Calculated properties

r2SCAN meta-GGA run on Sc2InSb (I-4m2) finished: Im ε_inter at ħω = 0.5 eV = 17, Im ε_inter at ħω = 0.75 eV = 24, Im ε_inter at ħω = 1 eV = 23, Im ε_inter at ħω = 1.25 eV = 25, Im ε_inter at ħω = 1.5 eV = 25, Im ε_inter at ħω = 2 eV = 21
r2SCAN meta-GGA run on Sr2AgZn3 (Cm) finished: Im ε_inter at ħω = 3 eV = 7.2, Im ε_inter at ħω = 5 eV = 3.2
r2SCAN meta-GGA run on Au6MgBa2Si (R-3m, no. 166) finished: Im ε_inter at ħω = 3 eV = 7.2, Im ε_inter at ħω = 5 eV = 4.9
r2SCAN meta-GGA run on ZnCu6Mg5 (Immm, no. 71) finished: Im ε_inter at ħω = 3 eV = 5.6, Im ε_inter at ħω = 5 eV = 3.3
r2SCAN meta-GGA run on ZrMg2 (Cmcm, no. 63) finished: Im ε_inter at ħω = 0.5 eV = 96, Im ε_inter at ħω = 0.75 eV = 72, Im ε_inter at ħω = 1 eV = 50, Im ε_inter at ħω = 1.25 eV = 37, Im ε_inter at ħω = 1.5 eV = 27, Im ε_inter at ħω = 2 eV = 20
r2SCAN meta-GGA run on IrMgLa2O6 (R-3, no. 148) finished: Im ε_inter at ħω = 3 eV = 1.5, Im ε_inter at ħω = 5 eV = 0.46
r2SCAN meta-GGA run on Ir2SrSi2 (P4/nmm, no. 129) finished: Im ε_inter at ħω = 3 eV = 11, Im ε_inter at ħω = 5 eV = 5.3
r2SCAN meta-GGA run on Rh3La7 (P63mc, no. 186) finished: Im ε_inter at ħω = 3 eV = 12, Im ε_inter at ħω = 5 eV = 7.1
r2SCAN meta-GGA run on UCoAl (P-62m) finished: Im ε_inter at ħω = 3 eV = 19, Im ε_inter at ħω = 5 eV = 9.5
r2SCAN meta-GGA run on AgPd14Sb (P4/mmm, no. 123) finished: Im ε_inter at ħω = 0.5 eV = 136, Im ε_inter at ħω = 0.75 eV = 73, Im ε_inter at ħω = 1 eV = 47, Im ε_inter at ħω = 1.25 eV = 36, Im ε_inter at ħω = 1.5 eV = 28, Im ε_inter at ħω = 2 eV = 19
r2SCAN meta-GGA run on ZnRhYLa (F-43m, no. 216) finished: Im ε_inter at ħω = 3 eV = 15, Im ε_inter at ħω = 5 eV = 8.3
r2SCAN meta-GGA run on Ni3Ca2 (Cmce, no. 64) finished: Im ε_inter at ħω = 3 eV = 10, Im ε_inter at ħω = 5 eV = 4.9
r2SCAN meta-GGA run on CoLaBN (P4/nmm, no. 129) finished: Im ε_inter at ħω = 3 eV = 9.9, Im ε_inter at ħω = 5 eV = 5.3
r2SCAN meta-GGA run on Mn2GaGe (I4mm) finished: Im ε_inter at ħω = 0.5 eV = 28, Im ε_inter at ħω = 0.75 eV = 31, Im ε_inter at ħω = 1 eV = 39, Im ε_inter at ħω = 1.25 eV = 34, Im ε_inter at ħω = 1.5 eV = 23, Im ε_inter at ħω = 2 eV = 26
r2SCAN meta-GGA run on RaHg5 (P6/mmm) finished: Im ε_inter at ħω = 3 eV = 12, Im ε_inter at ħω = 5 eV = 2.9
r2SCAN meta-GGA run on Ti3PtTe6 (R-3, no. 148) finished: Im ε_inter at ħω = 0.5 eV = 56, Im ε_inter at ħω = 0.75 eV = 39, Im ε_inter at ħω = 1 eV = 19, Im ε_inter at ħω = 1.25 eV = 16, Im ε_inter at ħω = 1.5 eV = 18, Im ε_inter at ħω = 2 eV = 13
r2SCAN meta-GGA run on Gd2FeCoSi2 (P-4m2) finished: Im ε_inter at ħω = 3 eV = 10, Im ε_inter at ħω = 5 eV = 8.4
r2SCAN meta-GGA run on Cu2Pt7Ca3 (R-3m, no. 166) finished: Im ε_inter at ħω = 3 eV = 11, Im ε_inter at ħω = 5 eV = 5.0
r2SCAN meta-GGA run on CrMoTa4 (P4/mmm, no. 123) finished: Im ε_inter at ħω = 3 eV = 22, Im ε_inter at ħω = 5 eV = 14
r2SCAN meta-GGA run on RhZr2As (P21/m, no. 11) finished: Im ε_inter at ħω = 0.5 eV = 67, Im ε_inter at ħω = 0.75 eV = 34, Im ε_inter at ħω = 1 eV = 28, Im ε_inter at ħω = 1.25 eV = 24, Im ε_inter at ħω = 1.5 eV = 19, Im ε_inter at ħω = 2 eV = 17
r2SCAN meta-GGA run on TiHf3N (C2/m, no. 12) finished: Im ε_inter at ħω = 3 eV = 13, Im ε_inter at ħω = 5 eV = 7.5
r2SCAN meta-GGA run on Ga2Cu2YLa (P-3m1, no. 164) finished: Im ε_inter at ħω = 3 eV = 7.9, Im ε_inter at ħω = 5 eV = 8.8
r2SCAN meta-GGA run on La2RhAu3Zn4 (P-4m2) finished: Im ε_inter at ħω = 0.5 eV = 109, Im ε_inter at ħω = 0.75 eV = 69, Im ε_inter at ħω = 1 eV = 42, Im ε_inter at ħω = 1.25 eV = 25, Im ε_inter at ħω = 1.5 eV = 16, Im ε_inter at ħω = 2 eV = 13
r2SCAN meta-GGA run on Sn3Au7 (C2/m, no. 12) finished: Im ε_inter at ħω = 0.5 eV = 139, Im ε_inter at ħω = 0.75 eV = 87, Im ε_inter at ħω = 1 eV = 52, Im ε_inter at ħω = 1.25 eV = 40, Im ε_inter at ħω = 1.5 eV = 33, Im ε_inter at ħω = 2 eV = 20
r2SCAN meta-GGA run on ScMgRhAu (F-43m) finished: Im ε_inter at ħω = 3 eV = 11, Im ε_inter at ħω = 5 eV = 6.6
r²SCAN+rVV10 run on Sc3Bi2Te (C2/m) finished: Im ε_inter at ħω = 3 eV = 13, Im ε_inter at ħω = 5 eV = 7.7
r²SCAN+rVV10 run on AuSe2H (C2/m, no. 12) finished: Im ε_inter at ħω = 3 eV = 7.4, Im ε_inter at ħω = 5 eV = 7.4
r2SCAN meta-GGA run on Ni2Hf4SbAs (Pm, no. 6) finished: Im ε_inter at ħω = 3 eV = 13, Im ε_inter at ħω = 5 eV = 12
r2SCAN meta-GGA run on CuY2B2 (Cmmm, no. 65) finished: Im ε_inter at ħω = 3 eV = 10, Im ε_inter at ħω = 5 eV = 6.6
r2SCAN meta-GGA run on Sn6Ni6Ca (Immm, no. 71) finished: Im ε_inter at ħω = 0.5 eV = 66, Im ε_inter at ħω = 0.75 eV = 35, Im ε_inter at ħω = 1 eV = 30, Im ε_inter at ħω = 1.25 eV = 29, Im ε_inter at ħω = 1.5 eV = 19, Im ε_inter at ħω = 2 eV = 17
r2SCAN meta-GGA run on PdPt9Zn2 (P4/mmm) finished: Im ε_inter at ħω = 3 eV = 12, Im ε_inter at ħω = 5 eV = 4.8
r2SCAN meta-GGA run on HfNbAu6 (C2/m) finished: Im ε_inter at ħω = 0.5 eV = 70, Im ε_inter at ħω = 0.75 eV = 42, Im ε_inter at ħω = 1 eV = 31, Im ε_inter at ħω = 1.25 eV = 24, Im ε_inter at ħω = 1.5 eV = 21, Im ε_inter at ħω = 2 eV = 16